{"formula": "CaHgNi", "sg": "Pnma", "xc": "GGA-PBE", "formation energy per atom [eV/atom]": -0.25}
{"formula": "AlGaN6Sc4", "sg": "C2/m", "xc": "LDA", "remark": "doubtful", "electron effective mass [m0]": 0.37}
{"formula": "InGaAlN3", "sg": "P3m1", "case": "+2.4% uniaxial strain along [0001]", "xc": "HSE06@PBE", "theoretical bandgap [eV]": 1.35}
{"formula": "HfNb2O8Zr", "sg": "P2/m", "case": "[001] axis strained uniaxially by -0.8%", "xc": "GGA-PBE", "longest Nb bond length in the first coordination shell [Å]": 2.187, "mean transverse strain ε_trans [%]": 0.320}